With r2SCAN-D4/SMD//B3LYP-D4, we obtain for the aqueous oxidation of the Si-Si bond of SiH-Si under the dimer of a nine-atom cage cut from Si(100) and capped with H (a cluster model of silicon) by peracetic acid (with 3 extra water molecules treated explicitly, 1 mol L⁻¹ etchant, oxidation via a multistep mechanism) (remark: this method missed its lab check; the change with temperature is unreliable) a log10 of the Eyring rate per bond in s⁻¹ (80 °C, 1 mol/L of etchant) of 0.0. Calculations on a Zn atom (bonded to 4 O; 2.57 Å from the defect) at interstitial H (charge -1; as H on metal; nearest metals Ga at 1.6 Å, In at 2.2 Å, Zn at 2.6 Å, Zn at 2.7 Å and Ga at 3.6 Å) in amorphous In-Ga-Zn oxide (In:Ga:Zn = 1:1:2) with LAK on r2SCAN geometries (remark: such values missed their lab check; a learned potential made the glass; usually not the lowest form at this charge; includes a lasting rearrangement of the glass) yield a quadrupole coupling C_Q of ⁶⁷Zn of -26.2 MHz. Calculations on an O atom (neighbours Ga at 1.93 Å (which has 5 O), In at 2.12 Å (6 O), In at 2.27 Å (5 O), Zn at 2.31 Å (4 O); 2.5 Å from the defect) at an O vacancy with one H 2.8 Å away (charge -1; as H on metal; the missing O was bonded to 3 In; the metals nearest to the vacant site are In at 1.9 Å, In at 2.0 Å, In at 2.5 Å, In at 3.1 Å and In at 3.2 Å) in non-crystalline In–Ga–Zn oxide with [In]:[Ga]:[Zn] = 4:2:3 with r2SCAN ΔSCF (remark: not checked against measurements; a learned potential made the glass; metals trap two of the electrons, and in HSE06 such forms are almost never as stable as charge +1; without the cell's charged background, about 0.2 eV higher per unit of positive charge) yield a core-level O 1s binding-energy shift (relative to its element's mean in the defect-free film) of -0.50 eV. With rev-vdW-DF2, we obtain for gaseous Ga2(C5H4N)2(Me)4 in the saturated vapor over solid Ga2(C5H4N)2(Me)4 (C5H4N has SMILES [c-]1ccccn1) (molecular crystal in C2/c with Z = 4 in the primitive cell, ordered approximant of a disordered structure) (remark: this method missed its lab check on differences between like compounds; melting and decomposition are ignored; this method overstates metal-organics' vapor pressures, on average over tenfold; this functional's sublimation energies depend on the pseudopotentials) a mole fraction (at the temperature where the vapor pressure is 1 Torr) of 1. Calculations on a pair made of a Hf-on-Zr substitution and a Ge-on-Zr substitution in monoclinic zirconia (P21/c, No. 14) (charge -1, spin 1/2, about C1 symmetry, nucleus: Ge with 3 O at 1.84 to 1.87 Å, part of the defect and with the most spin) with r2SCAN on HSE06 geometries (remark: this charge is never the stable one) yield a quadrupole coupling eQVzz/h of ⁷³Ge of 31.9 MHz and a net spin on the atom (in its Voronoi cell) of 0.477 electrons. With DD-RSH-CAM, we obtain for Fe at an interstitial site in Zn4SeS3 (P-43m, No. 215) (ordered alloy) (remark: a lower state may be missing; less sure for a partly filled d or f shell; a charge may not be stable; this method missed its lab check) a transition level above valence band (+1/-1) of 3.60 eV and a transition level below conduction band (+1/-1) of 0.11 eV. Calculations on a vacuum-separated Hf0.5Zr0.5O2 (112) slab containing 8 cation planes and constructed from the tetragonal structure (space group P42/nmc) (orientation referred to a 3.6 Å × 3.6 Å × 5.2 Å cell, cation planes alternately Hf and Zr, 1 surface O replaced 1:1 with NH per 37 Å² on each face) with r2SCAN+rVV10 (remark: not checked against measurements; it may have no barrier to the lower form; only metastable) yield a change from the bulk in the spacing between cation layers 1 and 2 (counted from the surface, mean of both faces) of -15.7 %, a change from the bulk in the spacing between cation layers 2 and 3 (counted from the surface, mean of both faces) of 5.4 %, a change from the bulk in the spacing between cation layers 3 and 4 (counted from the surface, mean of both faces) of 0.6 % and a change from the bulk in the spacing between cation layers 4 and 5 (counted from the surface, mean of both faces) of -0.2 %. With HSE06, we obtain for interstitial Co in Si2CN4 (Aea2) a distance from the Co atom to its nearest neighbour, N (charge +2) of 2.07 Å, a distance from the Co atom to its nearest neighbour, N (charge +1) of 2.14 Å, a distance from the Co atom to its nearest neighbour, N (charge 0) of 1.85 Å, a distance from the Co atom to its nearest neighbour, C (charge -1) of 1.84 Å, a distance from the Co atom to its nearest neighbour, C (charge -2) of 1.87 Å and a distance from the Co atom to its nearest neighbour, C (charge -3) of 1.82 Å. With rev-vdW-DF2, we obtain for AlH(CH3)2(ads) → AlH(CH3)(ads) + CH3(ads) on Al3Ti(110) (Al termination, F precoverage 15.0 nm⁻²) (slab area 1.4 × 10⁻¹⁴ cm² per cell) (remark: this method missed its lab check on clean surfaces' barriers; the surface itself rearranges; an adsorbed state may be short-lived; the layer has a lower arrangement that the search missed; the barrier may be too high, as the path starts above the reactants' lowest state; the saddle has no imaginary mode on a rigid slab; the layer rearranges into a higher form than its reference, and a lower one may exist; may include a further rebuilding of the surface; the saddle is mainly another motion than the bond's breaking) an activation barrier from the adsorbed reactant of 1.58 eV. With PBEsol ΔSCF on r2SCAN geometries, we obtain for an added Ti atom (bonded to 4 O at 1.85 to 2.02 Å and 1 N at 2.05 Å; 2.1 Å into the amorphous SiO2 from the electrode's outer plane) at Ti on Si's site (2.1 Å into the amorphous SiO2 from the electrode's outer plane) in a stack of amorphous SiO2 between TiN(001) electrodes with 1.7 more O per nm² (remark: atoms' shifts narrowly missed their lab check; one small model of the interface; a final state screened by an electron from the metal, up to 1 eV under the poorly screened one) a core-level Ti 2p3/2 binding energy (from the Fermi level, calibrated to one measured line) of 456.33 eV, a core-level Ti 2p binding-energy shift (relative to the mean line inside the electrode without the defect) of 0.78 eV, an initial-state part of the Ti 2p shift (relative to the mean line inside the electrode without the defect) of 0.93 eV and a final-state (screening) part of the Ti 2p shift (relative to the mean line inside the electrode without the defect) of -0.15 eV. Calculations on the reaction Si-O + H2S → Si-SH + H-O of one molecule with one Si-O bond in fluorosilicate glass (SiOF) with 7% F (modelled as Si36F8O68) (at one 1.62 Å bond picked as typical, with the attacked Si bonded to 4 O, and the leaving O to 2 Si at an angle of 142° to the bond) with rev-vdW-DF2 on r2SCAN+rVV10 geometries (remark: the same calculation in r2SCAN+rVV10 missed its lab check on reaction energies; the glass is a bond-switching model) yield a reaction energy (from the free gas and the empty glass, negative if favourable) of 1.35 eV. With r2SCAN+rVV10, we obtain for the reaction PH3(g) → PH2* + H* (dissociative adsorption; PH2 goes to the N atom and H to the In atom) at two bonded surface atoms (bare In and bare N) on clean (10-10)-oriented InN surface (slab model with a 1.61 nm² lateral cell) a length of the new P-N bond in the product of 1.67 Å and a length of the new H-In bond in the product of 1.73 Å.